First-principles data

With r2SCAN, we obtain for the (10-10) surface of PtSeTe (P-3m1) (17.0 Å film) a density of states within about 0.2 eV of the Fermi level of 0.400 states/eV per atom.
With r2SCAN+D3(BJ)+SOC, we obtain for B2 ruthenium monoaluminide (Pm-3m, no. 221) a density of states within about 0.2 eV of the Fermi level of 0.761 states/eV per atom and a mean Fermi velocity of 5.634 10⁵ m/s.
Calculations on a TiGeSi(001) slab (P2/c, no. 13) (8.6 Å thick) with r2SCAN yield a density of states within about 0.2 eV of the Fermi level of 0.629 states/eV per atom.
With PBE, we obtain for a Li3Mo2AlO6(100) slab (C2/m, no. 12) (9.0 Å thick) a density of states within about 0.2 eV of the Fermi level of 0.325 states/eV per atom.